Computed values

CuTi, thin film exposing the (100) face, ca. 8 Å thick, outermost copper exchanged for cobalt
functional: DFT (PBE)
average distance from each atom to its closest neighbor: 2.482 angstrom
separation of the outermost nuclei along the surface normal: 6.215 angstrom
minimum distance d_min from a substitution site to any atom in the rest of the slab: 2.390 angstrom

trigonal ZrSSe [P3m1], two-dimensional structure, 3 monolayers
functional: PBE+D3(BJ)
average distance from each atom to its closest neighbor: 2.601 angstrom
separation of the outermost nuclei along the surface normal: 14.85 angstrom
average interlayer spacing: 5.899 angstrom